DFT results

Calculations on Zn5S3Se2 (space group Cm) with r2SCAN meta-GGA yield an average electron effective mass of 0.16 m_0.